1. TiN (space group Fm-3m), Ta_i migration: optB86b-vdW on r²SCAN geometries (remark: not checked against measurements; a lower path may be missing) migration barrier (in all three dimensions) 2.53 eV, solution energy at the highest saddle (against bulk Ta) 12.45 eV
2. Ru (space group P63/mmc), Ru migration by the vacancy mechanism, self-diffusion: DFT (r2SCAN) (remark: not checked against measurements) migration barrier (in all three dimensions) 2.34 eV
3. diamond cubic Si (space group Fd-3m), H migration by the interstitial mechanism, path: the lowest for long-range travel, charge +1: DFT (PBEsol) migration barrier 0.31 eV
4. bixbyite In2O3 (space group Ia-3), Ge migration by the interstitial mechanism, path: the lowest for long-range travel, charge +2: DFT (PBEsol) (remark: not checked against measurements) migration barrier 1.02 eV